DFT results

Formula & Case & Theory & Remark & Result \\
\hline
Mo(110) with half a monolayer of O adsorbed at three-fold hollows in a (2×1) pattern & F atom (bonded to H, and to Mo of the surface; donating an H bond to O) of intact adsorbed HF, coverage 0.89 per nm² & PBEsol ΔSCF on r2SCAN+rVV10 geometries & its lab check passed, but had no case like this; at best metastable, as a reacted form is lower & F 1s BE (vs. E$_F$, one-point calibration to experiment) 685.97 eV \\
P42/nmc tetragonal ZrO$_2$, Ca on 3.12% of cation sites, compensating O vacancies on 1.56% of O sites & clamped to the polar phase's (001) plane at -1% biaxial strain, in its own lowest orientation, one quasi-random Zr31CaO63 cell & r2SCAN+rVV10 & - & average Bader charge per Ca atom 1.58 e; average Bader charge per Zr atom 2.69 e; average Bader charge per O atom -1.35 e \\
amorphous TiO2 with 4.1 OH per nm² & reaction [C4H10O3P]H* + Hf(NMe2)4 → [C4H10O3P]Hf(NMe2)3* + HNMe2 (Hf(NMe2)4 = tetrakis(dimethylamido)hafnium) at a full inhibitor layer of butylphosphonic acid (bound by BuPO3H2 + OH* → PC4H10O3* + H2O; 3.4 per nm²), 1.46 nm² cell & r2SCAN+rVV10 & not checked against measurements; from a constrained structure, not a true saddle; one patch of a glass that a learned potential made & E$_{TS}$ relative to the separated reactants -1.13 eV \\
hydroxylated m-HfO$_2$($\bar{1}$11) slab with 2.3 singly coordinated and 2.3 bridge-bonded OH groups per nm² of surface & C atom (bonded to 3 C) of intact adsorbed benzaldehyde, coverage 0.76 per nm² & r2SCAN ΔSCF on r2SCAN+rVV10 geometries & its lab check passed, but had no case like this & binding energy E$_b$ of the carbon 1s level with respect to the vacuum level of the surface without adsorbates (calibrated to one measured line) 290.83 eV \\
CH$_3$CH(CH$_3$)NC(CH$_3$)NC(CH$_3$)CH$_3$* dissociation to CH$_3$CH(CH$_3$)NC(CH$_3$)NC(CH$_2$)CH$_3$* + H* on the NiAl(110) surface exposing both Al and Ni & - & RPBE//rev-vdW-DF2 & not checked against measurements & reaction energy for separately adsorbed reactants and products -0.07 eV \\
a-InGaZnO$_4$ (cooling rate 270 K/ps) & Ga atom (bonded to 5 O; 3.94 Å from the defect) at an O vacancy holding two H (charge +2; as one H on metal and a hydroxyl; the missing O was bonded to 3 Zn; nearest metals Zn at 1.8 Å, Zn at 2.2 Å, Zn at 2.5 Å, Zn at 3.2 Å and In at 3.7 Å) & LAK on r2SCAN geometries & such values missed their lab check; a learned potential made the glass & ⁷¹Ga quadrupole coupling C_Q (eQV_zz/h) -9.8 MHz \\
5-layer stack of GaSe in AbbA BccB CaaC AbbA BccB stacking & sites lettered from the bottom, anions in capitals & optB86b-vdW & not checked against measurements & VBM energy with the top-side vacuum level set to zero -5.386 eV; conduction band minimum relative to the top vacuum level -4.355 eV \\
otherwise H-terminated Si(001)-(2×1) & reaction SiHCl3(g) → SiCl3* + H* (dissociative adsorption; SiCl3 goes to the Si atom and H to the Ge atom) at the two atoms of one dimer (bare Si and bare Ge), 2.36 nm² cell & transition-state theory on r2SCAN+rVV10 & this method missed its lab check on barriers & common logarithm of the barrier-crossing frequency per free site, in s⁻¹, from the gas at 1 Torr and 400 °C -1.0; common logarithm of the barrier-crossing frequency per free site, in s⁻¹, from the gas at 1 Torr and 600 °C -0.4; common logarithm of the barrier-crossing frequency per free site, in s⁻¹, from the gas at 1 Torr and 800 °C 0.0; common logarithm of the barrier-crossing frequency per free site, in s⁻¹, from the gas at 1 Torr and 1000 °C 0.3; base-10 logarithm of the rate constant (s⁻¹) at 400 °C, with the adsorbed state as the initial state 7.4; base-10 logarithm of the rate constant (s⁻¹) at 600 °C, with the adsorbed state as the initial state 8.4 \\
the reaction AlH(N(CH3)3)* → AlH* + N(CH3)3* on Al/Rh-terminated RhAl(110) & - & RPBE//rev-vdW-DF2 & this method puts whole depositions too far uphill & reaction energy for separately adsorbed reactants and products 0.44 eV \\
reaction Ru(tmm)(CO)3* → Ru(tmm)(CO)2* + CO* on Ru(0001) precovered with 5.0 O per nm² & 1.59 nm² cell, tmm: trimethylenemethane & r2SCAN+rVV10//rev-vdW-DF2 & the same calculation in rev-vdW-DF2 missed its lab check on clean surfaces' barriers; the clean surface's value is doubtful & ΔΔE_TS (covered − clean, each vs. gas phase) 0.76 eV \\
stack of two identically oriented BN monolayers gliding from the Ab Bc to the Ab Ca arrangement & under a vertical pressure of 8 GPa, sites lettered from the bottom, anions in capitals & r2SCAN+rVV10 & not checked against measurements & 2D elastic tensor component C$_{11}$ of one layer 304.7 N/m; 2D elastic tensor component C$_{12}$ of one layer 64.7 N/m \\
Heusler AlNbRu$_2$ & (110) top surface, current along [1-10], single crystal with fully diffuse surfaces & r2SCAN + a Boltzmann size-effect model & not checked against measurements; its bulk resistivity comes from a calculation that missed its lab check; it has a gap in HSE06, so may be no metal & resistivity at 295 K for a film thickness of 5 nm 283 μΩ·cm; resistivity at 295 K for a film thickness of 10 nm 180 μΩ·cm; resistivity at 295 K for a film thickness of 20 nm 120 μΩ·cm \\